First-principles data

Compound  Case  Functional  Remark  Result
the reaction Si2* → 2 Si* on Si-terminated IrSi(011) (axes b < a < c)  -  harmonic transition-state theory on RPBE//rev-vdW-DF2  -  log10 of the forward rate constant in s⁻¹ (200 °C) 11.0; log10 of the forward rate constant in s⁻¹ (300 °C) 11.3; log10 of the forward rate constant in s⁻¹ (400 °C) 11.5; log10 of the backward rate constant in s⁻¹ (300 °C, per site at unit coverages) 7.8
H atom transfer from adsorbed PH3 to the Al-terminated θ-CuAl2(001) surface, leaving PH2*  -  harmonic transition-state theory on rev-vdW-DF2  this method missed its lab check on barriers  log10 of the forward rate constant in s⁻¹ (200 °C) 7.3; log10 of the forward rate constant in s⁻¹ (300 °C) 8.1; log10 of the forward rate constant in s⁻¹ (400 °C) 8.8; log10 of the backward rate constant in s⁻¹ (300 °C, per site at unit coverages) 4.6; log10 of the reaction probability per collision from the gas (300 °C) -2.9
Sc(CH3)Br2* → ScBr2* + CH3* on Al/Sc-terminated Al3Sc(111)  -  harmonic transition-state theory on optB88-vdW//rev-vdW-DF2  the same calculation in rev-vdW-DF2 missed its lab check on barriers  log10 of the forward rate constant in s⁻¹ (200 °C) 6.3; log10 of the forward rate constant in s⁻¹ (300 °C) 7.5; log10 of the forward rate constant in s⁻¹ (400 °C) 8.3; log10 of the backward rate constant in s⁻¹ (300 °C, per site at unit coverages) 9.3
surface reaction HBr(ads) → Br(ads) + H(ads) on Si-terminated Mo5Si3(110)  -  harmonic transition-state theory on rev-vdW-DF2  this method missed its lab check on barriers; no saddle was found on the path  log10 of the forward rate constant in s⁻¹ (200 °C) 12.9; log10 of the forward rate constant in s⁻¹ (300 °C) 13.0; log10 of the forward rate constant in s⁻¹ (400 °C) 13.1; log10 of the backward rate constant in s⁻¹ (300 °C, per site at unit coverages) -3.2; log10 of the reaction probability per collision from the gas (300 °C) 0.0
CCHCHO* dissociation to CCHCO* + H* at the (0001) surface of cobalt  -  harmonic transition-state theory on r2SCAN+rVV10//rev-vdW-DF2  the same calculation in rev-vdW-DF2 missed its lab check on barriers  log10 of the forward rate constant in s⁻¹ (200 °C) 8.1; log10 of the forward rate constant in s⁻¹ (300 °C) 8.9; log10 of the forward rate constant in s⁻¹ (400 °C) 9.5; log10 of the backward rate constant in s⁻¹ (300 °C, per site at unit coverages) 8.9
reaction cyclo[CH2CH2CH2CHCH]* → cyclo[CH2CH2CHCHCH]* + H* on Si-terminated TiSi(210) (axes b < c < a)  -  harmonic transition-state theory on RPBE//rev-vdW-DF2  -  log10 of the forward rate constant in s⁻¹ (200 °C) 2.2; log10 of the forward rate constant in s⁻¹ (300 °C) 3.9; log10 of the forward rate constant in s⁻¹ (400 °C) 5.2; log10 of the backward rate constant in s⁻¹ (300 °C, per site at unit coverages) 9.6; log10 of the reaction probability per collision from the gas (300 °C) -14.0
surface reaction Ru(CH3C(CH)C(CH2)CH3)_ads → Ru_ads + CH3C(CH)C(CH2)CH3_ads on Ru(0001)  -  harmonic transition-state theory on RPBE//rev-vdW-DF2  -  log10 of the forward rate constant in s⁻¹ (200 °C) 7.5; log10 of the forward rate constant in s⁻¹ (300 °C) 8.3; log10 of the forward rate constant in s⁻¹ (400 °C) 9.0; log10 of the backward rate constant in s⁻¹ (300 °C, per site at unit coverages) 7.0
reaction Ni(Me-amd)2* → Ni(Me-amd)* + Me-amd* on Al/Ni-terminated NiAl(110)  Me-amd: N,N'-dimethylacetamidinate  harmonic transition-state theory on RPBE//rev-vdW-DF2  the saddle has no imaginary mode on a rigid slab  log10 of the forward rate constant in s⁻¹ (200 °C) 8.7; log10 of the forward rate constant in s⁻¹ (300 °C) 9.4; log10 of the forward rate constant in s⁻¹ (400 °C) 9.9; log10 of the backward rate constant in s⁻¹ (300 °C, per site at unit coverages) 4.0; log10 of the reaction probability per collision from the gas (300 °C) -4.2
reaction Si(CH3)3(N(CH3)2)* → Si(CH3)2(N(CH3)2)* + CH3* on W(110)  -  harmonic transition-state theory on rev-vdW-DF2  this method missed its lab check on barriers  log10 of the forward rate constant in s⁻¹ (200 °C) 5.9; log10 of the forward rate constant in s⁻¹ (300 °C) 6.8; log10 of the forward rate constant in s⁻¹ (400 °C) 7.5; log10 of the backward rate constant in s⁻¹ (300 °C, per site at unit coverages) -6.0; log10 of the reaction probability per collision from the gas (300 °C) -2.2
I loss from cyclo[C(CH2CH3)(SiI2)CHCHCHCH]* to the surface, giving cyclo[C(CH2CH3)(SiI)CHCHCHCH]* + I*, on Ni/Si-terminated NiSi(111)  -  harmonic transition-state theory on r2SCAN+rVV10//rev-vdW-DF2  the same calculation in rev-vdW-DF2 missed its lab check on barriers  log10 of the forward rate constant in s⁻¹ (200 °C) 12.0; log10 of the forward rate constant in s⁻¹ (300 °C) 12.3; log10 of the forward rate constant in s⁻¹ (400 °C) 12.6; log10 of the backward rate constant in s⁻¹ (300 °C, per site at unit coverages) 6.6
MoO(NH3)Cl* dissociation to MoO(NH3)* and Cl* on the Mo/N termination of β-Mo2N(001)  -  harmonic transition-state theory on optB88-vdW//rev-vdW-DF2  the same calculation in rev-vdW-DF2 missed its lab check on barriers  log10 of the forward rate constant in s⁻¹ (200 °C) 6.1; log10 of the forward rate constant in s⁻¹ (300 °C) 7.3; log10 of the forward rate constant in s⁻¹ (400 °C) 8.2; log10 of the backward rate constant in s⁻¹ (300 °C, per site at unit coverages) 11.2
reaction Rh(EtCp)(cod)* + O* → Rh(cod)* + cyclo[C(CH2CH3)(O)CHCHCHCH]* on Rh(111)  cod: 1,5-cyclooctadiene  harmonic transition-state theory on rev-vdW-DF2  this method missed its lab check on barriers; the path may rise further; only an estimate, as no saddle converged  log10 of the forward rate constant in s⁻¹ (200 °C, per site at unit coverages) 5.6; log10 of the forward rate constant in s⁻¹ (300 °C, per site at unit coverages) 6.8; log10 of the forward rate constant in s⁻¹ (400 °C, per site at unit coverages) 7.7; log10 of the backward rate constant in s⁻¹ (300 °C, per site at unit coverages) -2.2
MoO2F2* dissociation to MoOF2* + O* at the (111) surface of molybdenum  -  harmonic transition-state theory on r2SCAN+rVV10//rev-vdW-DF2  the same calculation in rev-vdW-DF2 missed its lab check on barriers  log10 of the forward rate constant in s⁻¹ (200 °C) 4.9; log10 of the forward rate constant in s⁻¹ (300 °C) 6.3; log10 of the forward rate constant in s⁻¹ (400 °C) 7.4; log10 of the backward rate constant in s⁻¹ (300 °C, per site at unit coverages) 5.7; log10 of the reaction probability per collision from the gas (300 °C) 0.0
loss of one H atom from adsorbed SiH4 to the surface, forming SiH3* and H*, on Si-terminated TaSi2(10-12)  -  harmonic transition-state theory on r2SCAN+rVV10//rev-vdW-DF2  the same calculation in rev-vdW-DF2 missed its lab check on barriers  log10 of the forward rate constant in s⁻¹ (200 °C) 12.9; log10 of the forward rate constant in s⁻¹ (300 °C) 13.0; log10 of the forward rate constant in s⁻¹ (400 °C) 13.0; log10 of the backward rate constant in s⁻¹ (300 °C, per site at unit coverages) 8.1; log10 of the reaction probability per collision from the gas (300 °C) 0.0
the reaction SiClN(CH3)2* → SiN(CH3)2* + Cl* on Si-terminated MnP-type RhSi(011) (axes b < a < c)  -  harmonic transition-state theory on r2SCAN+rVV10//rev-vdW-DF2  the same calculation in rev-vdW-DF2 missed its lab check on barriers; no saddle, as the path falls straight to the products  log10 of the forward rate constant in s⁻¹ (200 °C) 8.9; log10 of the forward rate constant in s⁻¹ (300 °C) 9.7; log10 of the forward rate constant in s⁻¹ (400 °C) 10.3; log10 of the backward rate constant in s⁻¹ (300 °C, per site at unit coverages) 12.9
reaction Al(CH3CH(CH2)CH3)(Cp)* → Al(Cp)* + CH3CH(CH2)CH3* on Al-terminated Al3Ti(110)  -  harmonic transition-state theory on RPBE//rev-vdW-DF2  no saddle, as the path falls straight to the products  log10 of the forward rate constant in s⁻¹ (200 °C) 13.0; log10 of the forward rate constant in s⁻¹ (300 °C) 13.0; log10 of the forward rate constant in s⁻¹ (400 °C) 13.0; log10 of the backward rate constant in s⁻¹ (300 °C, per site at unit coverages) 9.6
CH3N* → CH3* + N* on Al/Rh-terminated RhAl(110)  -  harmonic transition-state theory on optB88-vdW//rev-vdW-DF2  the same calculation in rev-vdW-DF2 missed its lab check on barriers  log10 of the forward rate constant in s⁻¹ (200 °C) -7.2; log10 of the forward rate constant in s⁻¹ (300 °C) -3.7; log10 of the forward rate constant in s⁻¹ (400 °C) -1.2; log10 of the backward rate constant in s⁻¹ (300 °C, per site at unit coverages) 2.3
reaction SiH2I2* → SiH2I* + I* on Si-terminated PtSi(011) (axes b < a < c) precovered with 3.8 CH2CHCH2 per nm²  1.58 nm² cell  harmonic transition-state theory on rev-vdW-DF2  this method missed its lab check on clean surfaces' barriers; the barrier may be too high, as the path starts above the reactants' lowest state  log10 of the forward rate constant in s⁻¹ (200 °C) 2.7; log10 of the forward rate constant in s⁻¹ (300 °C) 4.4; log10 of the forward rate constant in s⁻¹ (400 °C) 5.6; log10 of the backward rate constant in s⁻¹ (300 °C, per site at unit coverages) -2.0; log10 of the reaction probability per collision from the gas (300 °C, if the layer doesn't block it) -8.2
the reaction Al(iPr-amd)(CH3)* → Al(CH3)* + iPr-amd* on Cu(111)  iPr-amd: N,N'-diisopropylacetamidinate  harmonic transition-state theory on rev-vdW-DF2  this method missed its lab check on barriers; the saddle has no imaginary mode on a rigid slab  log10 of the forward rate constant in s⁻¹ (200 °C) -1.4; log10 of the forward rate constant in s⁻¹ (300 °C) 1.0; log10 of the forward rate constant in s⁻¹ (400 °C) 2.6; log10 of the backward rate constant in s⁻¹ (300 °C, per site at unit coverages) 9.7
CH2C(CH2)NC(CH3)NCCH2* → CH3C(N)NC(CH2)CH2* + CH2C* on Ni-terminated δ-Ni2Si(100) (b < a < c)  -  harmonic transition-state theory on RPBE//rev-vdW-DF2  -  log10 of the forward rate constant in s⁻¹ (200 °C) 1.2; log10 of the forward rate constant in s⁻¹ (300 °C) 3.4; log10 of the forward rate constant in s⁻¹ (400 °C) 5.0; log10 of the backward rate constant in s⁻¹ (300 °C, per site at unit coverages) 0.2
reaction SiN(CH3)2* + H* → HN(CH3)2* + Si* on Mo/Si-terminated tetragonal MoSi2(110)  -  harmonic transition-state theory on rev-vdW-DF2  this method missed its lab check on barriers  log10 of the forward rate constant in s⁻¹ (200 °C, per site at unit coverages) -1.3; log10 of the forward rate constant in s⁻¹ (300 °C, per site at unit coverages) 1.2; log10 of the forward rate constant in s⁻¹ (400 °C, per site at unit coverages) 3.0; log10 of the backward rate constant in s⁻¹ (300 °C, per site at unit coverages) -0.1
reaction Al(C2H5)(acac)* → Al(acac)* + C2H5* on Al/Ir-terminated IrAl(110)  acac: acetylacetonate  harmonic transition-state theory on rev-vdW-DF2  this method missed its lab check on barriers  log10 of the forward rate constant in s⁻¹ (200 °C) 5.4; log10 of the forward rate constant in s⁻¹ (300 °C) 7.1; log10 of the forward rate constant in s⁻¹ (400 °C) 8.3; log10 of the backward rate constant in s⁻¹ (300 °C, per site at unit coverages) 6.1
reaction Co(Me-amd)* → Co(CH3NC(CH3)NCH2)* + H* on Co/Si-terminated CoSi2(110)  Me-amd: N,N'-dimethylacetamidinate  harmonic transition-state theory on r2SCAN+rVV10//rev-vdW-DF2  the same calculation in rev-vdW-DF2 missed its lab check on barriers  log10 of the forward rate constant in s⁻¹ (200 °C) 6.0; log10 of the forward rate constant in s⁻¹ (300 °C) 7.2; log10 of the forward rate constant in s⁻¹ (400 °C) 8.0; log10 of the backward rate constant in s⁻¹ (300 °C, per site at unit coverages) 6.2
elementary step cyclo-C5* → CCCCC* on the Ir(111) surface  ring-C5: a ring of bare carbon atoms  harmonic transition-state theory on RPBE//rev-vdW-DF2  -  log10 of the forward rate constant in s⁻¹ (200 °C) 11.2; log10 of the forward rate constant in s⁻¹ (300 °C) 11.6; log10 of the forward rate constant in s⁻¹ (400 °C) 11.9; log10 of the backward rate constant in s⁻¹ (300 °C) -2.9
reaction MeCpH* → (MeCp)* + H* on Pt(111)  MeCpH: 1-methylcyclopentadiene  harmonic transition-state theory on r2SCAN+rVV10//rev-vdW-DF2  the same calculation in rev-vdW-DF2 missed its lab check on barriers  log10 of the forward rate constant in s⁻¹ (200 °C) 7.5; log10 of the forward rate constant in s⁻¹ (300 °C) 8.6; log10 of the forward rate constant in s⁻¹ (400 °C) 9.4; log10 of the backward rate constant in s⁻¹ (300 °C, per site at unit coverages) 4.6; log10 of the reaction probability per collision from the gas (300 °C) 0.0
SiH2Br(ads) → SiH2(ads) + Br(ads) on Si-terminated C54-phase TiSi2(111)  -  harmonic transition-state theory on RPBE//rev-vdW-DF2  -  log10 of the forward rate constant in s⁻¹ (200 °C) 11.8; log10 of the forward rate constant in s⁻¹ (300 °C) 11.9; log10 of the forward rate constant in s⁻¹ (400 °C) 12.0; log10 of the backward rate constant in s⁻¹ (300 °C, per site at unit coverages) 11.4
Si* + MoO2Br2* → SiBr* + MoO2Br* on Si-terminated Mo3Si(110)  -  harmonic transition-state theory on optB88-vdW//rev-vdW-DF2  the same calculation in rev-vdW-DF2 missed its lab check on barriers; the saddle has no imaginary mode on a rigid slab; the barrier may be too low, as DFT didn't follow the whole path  log10 of the forward rate constant in s⁻¹ (200 °C, per site at unit coverages) 1.8; log10 of the forward rate constant in s⁻¹ (300 °C, per site at unit coverages) 3.7; log10 of the forward rate constant in s⁻¹ (400 °C, per site at unit coverages) 5.0; log10 of the backward rate constant in s⁻¹ (300 °C, per site at unit coverages) 5.5
the reaction Ti(C2H5)(CH3)Cl2* + H* → Ti(CH3)Cl2* + C2H6* on Al-terminated γ-TiAl(110)  -  harmonic transition-state theory on rev-vdW-DF2  this method missed its lab check on barriers; a much lower path may exist  log10 of the forward rate constant in s⁻¹ (200 °C, per site at unit coverages) -1.1; log10 of the forward rate constant in s⁻¹ (300 °C, per site at unit coverages) 1.4; log10 of the forward rate constant in s⁻¹ (400 °C, per site at unit coverages) 3.3; log10 of the backward rate constant in s⁻¹ (300 °C, per site at unit coverages) 0.9
step in which adsorbed AlH(CH3)2Br and adsorbed TaBr4 react to give adsorbed Al(CH3)2Br and adsorbed TaHBr4 on Al-terminated Al3Ta(110)  -  harmonic transition-state theory on rev-vdW-DF2  this method missed its lab check on barriers; close to its periodic image, so may depend on the cell's size; the barrier may be too low, as DFT didn't follow the whole path; a much lower path may exist  log10 of the forward rate constant in s⁻¹ (200 °C, per site at unit coverages) -10.1; log10 of the forward rate constant in s⁻¹ (300 °C, per site at unit coverages) -6.3; log10 of the forward rate constant in s⁻¹ (400 °C, per site at unit coverages) -3.6; log10 of the backward rate constant in s⁻¹ (300 °C, per site at unit coverages) -5.3
loss of one O atom from adsorbed CH3CCC(CH3)O to the surface, forming CH3CCCCH3* and O*, on Al-terminated RuAl(100)  -  harmonic transition-state theory on r2SCAN+rVV10//rev-vdW-DF2  the same calculation in rev-vdW-DF2 missed its lab check on barriers  log10 of the forward rate constant in s⁻¹ (200 °C) 2.7; log10 of the forward rate constant in s⁻¹ (300 °C) 4.3; log10 of the forward rate constant in s⁻¹ (400 °C) 5.5; log10 of the backward rate constant in s⁻¹ (300 °C, per site at unit coverages) 2.7; log10 of the reaction probability per collision from the gas (300 °C) 0.0
Al(CH3)F* → AlF* + CH3* on Al/Co-terminated CoAl(110)  -  harmonic transition-state theory on rev-vdW-DF2  this method missed its lab check on barriers  log10 of the forward rate constant in s⁻¹ (200 °C) 9.2; log10 of the forward rate constant in s⁻¹ (300 °C) 9.6; log10 of the forward rate constant in s⁻¹ (400 °C) 10.0; log10 of the backward rate constant in s⁻¹ (300 °C, per site at unit coverages) 7.7
the reaction Hf(N(CH3)2)N* → Hf(N(CH3)2)* + N* on Hf/N-terminated HfN(100)  -  harmonic transition-state theory on RPBE//rev-vdW-DF2  the program warned about an electronic state; the saddle has no imaginary mode on a rigid slab  log10 of the forward rate constant in s⁻¹ (200 °C) -15.6; log10 of the forward rate constant in s⁻¹ (300 °C) -10.4; log10 of the forward rate constant in s⁻¹ (400 °C) -7.0; log10 of the backward rate constant in s⁻¹ (300 °C, per site at unit coverages) 13.1